DFT results

formula; symmetry; case; theory; remark; result
Ge2Si2C; Imm2, no. 44; Al_Si (site 1 of 4), site fraction 1/20; DFT-r2SCAN; -; "unit-cell parameter a 3.586 Å; b lattice parameter 3.636 Å; length of lattice vector c 26.12 Å; average bond length at the dopant site (4 nearest neighbors) 2.365 Å; ΔV_atom/V_atom 0.345 %"
Ti5MoBi2; I4/mmm, no. 139; -; HISS; -; average DOS within approximately ±0.4 eV of the Fermi level 0.477 states/eV per atom
CuGe2As3; Imm2; (010) surface, 11.8 Å film; r2SCAN+SOC; -; workfunction 4.72 eV
InAl2BP4; Pm, no. 6; In_B^0, 32-atom supercell, elemental reference states; PET-OMat-S (machine-learned potential); -; formation enthalpy -1.39 eV
Ag7Cu; Cmmm; -; optPBE-vdW; doubtful: it includes the strain energy of another functional's geometry; formation energy from the elements 0.04 eV/atom
Ta2NbRu2Cu; P4mm, no. 99; -; PET-OMat-S (machine-learned potential); doubtful: it relaxed to a cell whose proportions differ from the given one's by over 8%; formation energy from the elements -0.14 eV/atom
HfRhAs; P-62m, no. 189; (10-10) surface, 11.4 Å slab; DFT-r2SCAN; -; average DOS within approximately ±0.2 eV of the Fermi level 0.630 states/eV per atom
VIr3; P6_3/mmc, no. 194; -; rMGGAC; -; average DOS within approximately ±0.4 eV of the Fermi level 0.463 states/eV per atom